According to rev-vdW-DF2, the band of the bend of NH bonded to two Si (mixed with the antisymmetric Si-N stretch of NH bonded to two Si; one mode per cell) at the reacting site after the step N-H* + Hf(NEtMe)4 → N-Hf(NEtMe)3* + HNEtMe on β-Si3N4(0001) with 6.0 NH2/nm² and 6.0 NH/nm² (1.5 nm² per periodic cell) (remark: not checked against measurements; the product may have lower forms) has an infrared intensity per cell for polarization perpendicular to the surface of 18 km/mol.
At the GGA-PBEsol level, the band of the bend of NH bonded to three Al (the 3rd highest in wavenumber of 3 such; 2 modes per cell) at the reacting site after the step N-H* + HfCl4 → N-HfCl3* + HCl on AlN(10-10), with one NH2 on each top Al and one H on each top N (0.9 nm² cell) (remark: not checked against measurements; the product may have lower forms) shows an infrared intensity per cell for polarization perpendicular to the surface of 7.4 km/mol.
At the rev-vdW-DF2 level, the band of the O-C stretch of CH3 bonded to O (mixed with the bend of OH bonded to Si; skeletal bend at Si bonded to C and three O; 2 modes per cell) at the reacting site after the step O-H* + Si(nPr)(OMe)3 → O-Si(nPr)(OMe)2* + MeOH on amorphous SiO2 with 4.1 OH per nm² (1.5 nm² cell) (remark: not checked against measurements; one small patch, and a learned potential made the glass; the product may have lower forms) shows an infrared intensity per cell for polarization perpendicular to the surface of 66 km/mol.
According to GGA-PBEsol, the band of the O-H stretch of OH bonded to two Al (the higher in wavenumber of 2 such; 3 modes per cell) at the reacting site before the step O-H* + SiMe2(NMe2)2 → O-SiMe2(NMe2)* + HNMe2 on hydroxylated α-Al2O3(0001), with 15.3 bridging OH per nm² (1.4 nm² cell) (remark: not checked against measurements) has an infrared intensity per cell for polarization perpendicular to the surface of 35 km/mol.
At the r²SCAN+rVV10 level, the band of the wag of NH2 bonded to Si (mixed with the Si-N stretch of NH2 bonded to Si; the lower in wavenumber of 2 such; one mode per cell) at the reacting site after the step N-H* + MoO2Cl2 → N-MoO2Cl* + HCl on Si(100)-(2×1):H,NH2 (one of each per dimer, NH2 at the same end of every dimer in a row) (1.2 nm² per periodic cell) (remark: not checked against measurements; this method's intensities are noisy on Si and Ge, and weak ones by twofold or more; the product may have lower forms) shows an infrared intensity per cell for polarization perpendicular to the surface of 59 km/mol.
At the r²SCAN+rVV10 level, the band of the Hf-N stretch of N bonded to two C and Hf (mixed with the rock of CH3 bonded to C; the higher in wavenumber of 2 such; one mode per cell) at the reacting site after the step Ge-H* + Hf(NEtMe)4 → Ge-Hf(NEtMe)3* + HNEtMe on Ge(100)-(2×1), with one H on each dimer atom (1.3 nm² cell) (remark: not checked against measurements; this method's intensities are noisy on Si and Ge, and weak ones by twofold or more; the product may have lower forms) shows an infrared intensity per cell for polarization perpendicular to the surface of 7.8 km/mol.
According to r²SCAN+rVV10, the band of the Mo-Cl stretch of Cl bonded to Mo (mixed with the skeletal bend at Hf bonded to seven O; 2 modes per cell) at the reacting site after the step O-H* + MoO2Cl2 → O-MoO2Cl* + HCl on (-111) facet of monoclinic HfO2 hydroxylated to 2.3 terminal and 2.3 bridging OH sites per nm² (1.3 nm² per periodic cell) (remark: not checked against measurements; the product may have lower forms; less sure, as it couples to atoms that were held) has an infrared intensity per cell for polarization perpendicular to the surface of 110 km/mol.
According to GGA-PBEsol, the band of the umbrella of CH3 bonded to Si (3 modes per cell) at the reacting site after the step O-H* + SiMe3(NMe2) → O-SiMe3* + HNMe2 on hydroxylated bixbyite In2O3(111), with 3.4 bridging OH per nm² (1.8 nm² cell) (remark: not checked against measurements; the product may have lower forms; rough, from few k-points) has an absolute IR intensity A per cell (E ∥ surface, both directions summed) of 100 km/mol.